ωB97M-V/SMD//B3LYP-D4 predicts that the first intermediate in the aqueous cleavage of the Si-O bond of Si(OSiH3)(OH)2-OH (a cluster model of SiO2) by H2F3⁻ (3 further explicit waters, etchant at 1 mol/L, associative path; at this point: adduct) has a Si-O WBO (bond to leaving group) of 0.76, a charge of the central Si in Knizia's intrinsic atomic orbital scheme of 1.92 e, an IAO charge q(O) of the leaving atom of -0.93 e and a new-bond Si–F Wiberg index of 0.50.
r2SCAN meta-GGA predicts that an In atom (with a share of the trapped electrons; neighbours O at 2.09, 2.14, 2.16 and 2.54 Å; nearest metal Zn at 2.52 Å; 1.72 Å from the defect) at an O vacancy (charge 0; the missing O was bonded to 3 In and 1 Zn; nearest metals In at 1.7 Å, Zn at 1.9 Å, In at 2.5 Å, In at 2.6 Å and In at 3.2 Å) in a-In–Ga–Zn–O with cation ratio In:Ga:Zn = 2:1:3 (remark: such values missed their lab check, which had only other elements; a learned potential made the glass; includes a lasting rearrangement of the glass) has a C_Q(¹¹⁵In) of 395 MHz and a η (EFG) of 0.48.
LAK on r2SCAN geometries predicts that an O atom (neighbours In at 2.04 Å (which has 3 O), In at 2.07 Å (5 O), In at 2.10 Å (6 O); 2.98 Å from the defect) at an O vacancy with one H 3.2 Å away (charge 0; as H on metal; the missing O was bonded to 1 In and 2 Ga; the metals nearest to the vacant site are In at 1.6 Å, Ga at 2.0 Å, Ga at 2.7 Å, Ga at 3.5 Å and In at 3.7 Å) in amorphous In-Ga oxide (In:Ga = 1:1) (remark: not checked against measurements; a learned potential made the glass; this form is never the stable one in HSE06) has a ¹⁷O Fermi contact term of -40.1 MHz, a principal ¹⁷O hyperfine coupling constant of smallest magnitude of -28.1 MHz, a principal ¹⁷O HFCC (middle in magnitude) of -28.9 MHz and an oxygen-17 principal hyperfine parameter A of largest magnitude of -63.2 MHz.
PBEsol on r2SCAN geometries predicts that interstitial In in TaN (P-62m) (remark: not checked against measurements; may not be converged with the cell's size; it pushes an atom of N off its site) has a solution energy of In relative to bulk In of 11.60 eV.
RPBE//rev-vdW-DF2 gives Mo(CH₂CHCH₂)(CO)₂* → Mo(CO)₂* + CH₂CHCH₂* on Mo(111) (remark: this method puts whole depositions too far uphill) a reaction energy with each species adsorbed separately of 0.29 eV.
r2SCAN ΔSCF on r2SCAN+rVV10 geometries gives a C atom (bonded to 2 H, N and C; one of 2 alike) of intact adsorbed HNEt2 on amorphous HfO2 with 6.7 OH per nm² (coverage 0.84 per nm²) (remark: not checked against measurements; one small patch, and a learned potential made the glass) a core-level C 1s binding-energy shift (relative to C bonded to 2 H, N and C in gaseous HNEt2) of -0.89 eV, an initial-state part of the C 1s shift (relative to C bonded to 2 H, N and C in gaseous HNEt2) of 0.49 eV and a final-state (screening) part of the C 1s shift (relative to C bonded to 2 H, N and C in gaseous HNEt2) of -1.38 eV.
ωB97M-V//r2SCAN+rVV10 gives the reaction Al* + F* + C2H6(g) → Al(C2H5)* + HF(g) at a top Al atom (originally bonded to 6 F) on (011̄2) surface of α-AlF₃ at its hexacoordinate site (lateral cell area of 1.92 nm²) (remark: not checked against measurements) a reaction energy for uptake of the ligand of 2.09 eV.
ωB97X-D3(BJ) predicts that the reactant complex of the gas-phase protolysis Pt(CH3)2Cp(OH) + H2O → Pt(CH3)Cp(OH)2 + CH4 (singlet) has a relative entropy at 298 K and 1 bar (vs. separated reactants) of -141.5 J/(mol K) and a sum of Hirshfeld atomic charges Σq over the fragment from reactant 1 of 0.10 e.
r2SCAN meta-GGA predicts that cleavage on the (0001) plane of AlN (P63mc) (wurtzite structure) (remark: this method missed its lab check; may depend on the slab's thickness; leaves out plastic flow and lattice trapping) has an ideal brittle (Griffith) fracture toughness under mode I loading of 1.44 MPa m^0.5.
r2SCAN+rVV10 predicts that Y incorporated on the Pb sublattice (Y_Pb) in galena (PbS) (Fm3̄m) has a Bader charge on Y for defect charge state q = +1 of 2.02 e.
DD-r2SCAN predicts that the N–H complex (N_As–Hᵢ) in zinc-blende GaAs (M_tot = 0 μ_B at q = +1, M_tot = 1 μ_B at q = 0) (remark: such values missed their lab check) has a Franck–Condon relaxation energy in charge state +1 after a vertical transition from charge state 0 of 0.45 eV, a S (q = +1, from the q = 0 geometry) of 29, an effective vibrational energy ħΩ of the charge +1 state along the +1/0 configuration coordinate of 15 meV, a Franck–Condon relaxation energy in charge state 0 after a vertical transition from charge state +1 of 0.37 eV, a S (q = 0, from the q = +1 geometry) of 22 and an effective vibrational energy ħΩ of the charge 0 state along the +1/0 configuration coordinate of 17 meV.
r2SCAN on r2SCAN+rVV10 geometries gives the adsorbed product of the step N2H4 → NH2* + NH2* (N2H4 dissociates at its N-N bond) on bare W(110) surface (adsorbate coverage of 0.88 per nm²) (remark: the product may have lower forms) a WF after adsorption of 4.23 eV.
HSE06 hybrid DFT predicts that Mn incorporated on the Si sublattice (Mn_Si) in zinc-blende SiGe (an ordered alloy, charge +1, spin 1, about Td symmetry, nucleus: Si with 4 Ge at 2.39 to 2.41 Å, 3.94 Å from the atom with the most spin, mean of 12 alike) (remark: may be spin-contaminated; the isotropic part lacks core polarization) has a smallest-magnitude principal value of the ²⁹Si hyperfine tensor of -5.44 MHz, a ²⁹Si A-tensor principal component of second-largest magnitude of -8.19 MHz and a largest-magnitude principal value of the ²⁹Si hyperfine tensor of -8.63 MHz.
r2SCAN molecular dynamics gives the recoil ejection of Al from the surface of α-Al₂O₃(0001) fluorinated with 15.3 bridging F per nm² (kick along the outward normal to the Al atom, which has 6 Al-O bonds to the surface and lies 2.89 Å below the highest atom, 1.37 nm² cell at 0 K, one trajectory after a recoil of 16.96 eV, the departing fragment being the kicked atoms with any ligands that hung on them, less any that have broken away) a rise of the departing fragment at 4.99 fs of 0.54 angstrom, a rise of the departing fragment at 10.42 fs of 1.07 angstrom, a rise of the departing fragment at 15.25 fs of 1.52 angstrom, a rise of the departing fragment at 21.46 fs of 2.06 angstrom, a rise of the departing fragment at 28.59 fs of 2.59 angstrom and a rise of the departing fragment at 36.37 fs of 3.02 angstrom.
r2SCAN meta-GGA gives an O atom (neighbours Ga at 1.88 Å (which has 4 O), In at 2.05 Å (5 O), In at 2.36 Å (7 O), In at 2.44 Å (6 O); 2.31 Å from the defect) at an O vacancy (charge +2; the missing O was bonded to 3 In and 1 Ga; nearest metals In at 2.4 Å, In at 2.4 Å, In at 2.5 Å, Ga at 2.6 Å and Ga at 2.6 Å) in a-In–Ga–Zn–O with cation ratio In:Ga:Zn = 2:3:1 (remark: such values missed their lab check; a learned potential made the glass; includes a lasting rearrangement of the glass) an oxygen-17 quadrupolar coupling C_Q of -2.31 MHz and a η (EFG) of 0.86.
HSE06 hybrid DFT gives the C–Cl complex (C_Si–Clᵢ) in diamond cubic Si (Fd3̄m) (total magnetic moment 1 μB for q = 0 and 0 μB for q = -1, metastable configuration at q = -1) (remark: one charge would lose its carrier to a band) a configuration-coordinate difference ΔQ between the q = 0 and q = -1 equilibrium geometries of 1.20 amu^½ Å and a maximum ionic displacement between the 0 and -1 charge states of 0.18 angstrom.
r2SCAN+rVV10 on rescaled rev-vdW-DF2 geometries predicts that a layer of atomic N on the Si-terminated MnP-type RhSi(011) surface (b<a<c, N areal density 5.1 nm⁻²) (remark: the same calculation in rev-vdW-DF2 missed its lab check on pure metals; metastable, as a structure with another adatom moved lies lower) has an E_ads per N atom vs. gas-phase NH₃ − (3/2) H₂, negative when exothermic of 1.63 eV.
r2SCAN meta-GGA predicts that missing O atom with 2 F atoms added, near the boundary of amorphous ZrO₂ on amorphous Al₂O₃ (0.1 Å from interface 1 on the amorphous Al₂O₃ side) (remark: one site in one model; the defect moves or rebonds away from this site; its depth differs with its charge; not checked against measurements) has an energy required to remove 2 F as free atoms, with EF at the CBM of amorphous ZrO₂ of 12.10 eV.
RPBE ΔSCF on r2SCAN+rVV10 geometries predicts that a Ta atom (bonded to 5 F, and to Co and Si of the surface) of intact adsorbed TaF5 on adsorbate-free CoSi₂(111) cut to expose an intact Si-Co-Si sandwich layer (adsorbate coverage of 0.91 per nm²) (remark: not checked against measurements; partly dissociated, with a bond stretched by over 18%; less sure for a transition metal in a compound) has a Ta 4f7/2 BE shift from Ta with 5 bonded F neighbors in TaF₅ vapor (WF of the adsorbate-free surface added) of -4.95 eV.
rev-vdW-DF2//r2SCAN+rVV10 predicts that W(CO)₆/freestanding 1L-MoS₂ with V_S in the top S plane at a concentration of 1 per 16 sites of that plane (coverage 0.72 per nm², reacted: split into WC5O5 (unbound) and CO (on Mo), 1 W-C bond opened and 1 W-O bond formed) (remark: not checked against measurements; other products may be lower) has a reactive chemisorption energy, gas-phase reference (negative = exothermic) of -0.72 eV.
r2SCAN meta-GGA gives an extra Cl atom in amorphous Ru72B28 (in one cell, at the highest saddle of the easiest endless path, with nearby atoms Ru 2.16, Ru 2.16, Ru 2.19, Ru 2.67 Å away, without zero-point energy) (remark: not checked against measurements; one hop may have a higher saddle; for H in metallic glasses such barriers are mostly above the measured ones; a learned potential made the glass) an activation energy Qp for permeation from gaseous Cl₂ on a per-atom basis of 4.58 eV.
HSE06 hybrid DFT gives the Mg–vacancy complex (Mg_Si–Va_O) in alpha-quartz SiO₂ (P3₂21) (total magnetic moment 1 μB for q = -1 and 0 μB for q = -2, metastable configuration at q = -2) (remark: such values missed their lab check) a full width at half maximum of the emission band at 0 K for hole capture at charge -2 of 0.68 eV.
r2SCAN+rVV10 + harmonic transition-state theory on rescaled rev-vdW-DF2 geometries and vibrations predicts that upward diffusion of subsurface oxygen at the Si/Ti-terminated (0001) facet of Ti₅Si₃ (adsorbed oxygen at 10.4 atoms per nm² (5 per cell), only the most loosely bound atom below the surface, moving from its most favorable site between 2.15 and 4.3 Å deep to the most favorable one at most 2.15 Å deep) (remark: not checked against measurements; the slab may have a lower magnetic state) has a log₁₀(k/s⁻¹) at 200 °C of -17.9, a log₁₀(k/s⁻¹) at 300 °C of -12.5 and a log₁₀(k/s⁻¹) at 400 °C of -8.8.
HSE06 on r2SCAN geometries predicts that cubic BN (F-43m) with Ge on 6.25% of the N sites (5.3×10²¹ cm⁻³) (periodic array of neutral dopants, at the undoped r2SCAN lattice, site symmetry -43m, no spin-orbit coupling) (remark: not checked against measurements; another form is close in energy, and other methods may prefer it; its carriers are neither clearly free nor bound; the valence band edge is ill-defined) has a calculated Ge p in-gap level position (majority spin, mean) relative to the valence band maximum of 1.41 eV, a calculated bottom of the majority-spin Ge p level in the gap above the valence band edge of 1.21 eV, a calculated top of the majority-spin Ge p impurity band in the band gap, measured from the valence band maximum of 1.62 eV, a degree of filling of the majority-spin germanium p level in the forbidden gap of 100 % and a Ge weight of the majority-spin Ge p gap level of 35 %.